First-principles data

DFT-HSE06 predicts that S migration by the vacancy mechanism in SrTiO3 [I4/mcm] (tetragonal, on O's site, paired with a vacancy of O, charge +2) has a 3D migration barrier of 0.87 eV and a max. E<sub>TS</sub> over solute jumps of 0.72 eV.
r²SCAN with HSE06 band edges predicts that an Al-on-Zn substitution (Al<sub>Zn</sub>) in zincblende ZnS [F-43m, No. 216] (in the growth environment that most promotes this defect) (remark: further charges may be stable) has a formation energy with the Fermi level at midgap of -0.31 eV.
DFT-HSE06 predicts that the Al–C complex (Al<sub>Hf</sub>–C<sub>O</sub>) in ZrHfO<sub>4</sub> [Pc, No. 7] (chemically ordered alloy) (remark: the host may rearrange around Al_Hf–C_O(+5); Al_Hf–C_O(+5) may not be converged) has a M<sub>tot</sub> (q = +5) of 0 Bohr magnetons.
DFT-r2SCAN gives the Y<sub>2</sub>B<sub>5</sub> (010) surface [P2<sub>1</sub>/c, No. 14] (terminated by 2 Y, with B beneath) an average surface stress (f<sub>xx</sub> + f<sub>yy</sub>)/2 (positive in tension) of 1.2 N/m.
DFT-r2SCAN gives the random-alloy phase of LaPd<sub>2</sub>Ga<sub>1.5</sub>Sb<sub>0.5</sub> [P4/nmm, No. 129] a formation energy from the elements of -0.91 eV atom⁻¹.
DFT-r2SCAN gives a neutral Ti vacancy (V<sub>Ti</sub>) in karrooite (Ti<sub>2</sub>MgO<sub>5</sub>) (at the Ti-rich extreme) a formation energy E<sub>f</sub> of 13.76 eV.
DFT-HSE06 gives an As vacancy (V<sub>As</sub>) in In<sub>3</sub>AsP<sub>2</sub> [Cc, No. 9] (remark: further charges may be stable) a (+1/-1) CTL above the VBM of 0.83 eV and a (+1/-1) CTL below the CBM of 0.24 eV.
r²SCAN+rVV10 with HSE06 band edges gives S on Cd's site in Cd4Te3S [Pmm2] (site 1a at 0 0 0, in the growth that favours it most) (remark: further charges may be stable) a charge-state +2 formation energy (E<sub>F</sub> at the VB maximum) of 2.21 eV, a charge-state +1 formation energy (E<sub>F</sub> at the VB maximum) of 2.14 eV, a charge-state 0 formation energy (E<sub>F</sub> at the VB maximum) of 2.32 eV, a charge-state -1 formation energy (E<sub>F</sub> at the VB maximum) of 3.44 eV and a charge-state -2 formation energy (E<sub>F</sub> at the VB maximum) of 4.44 eV.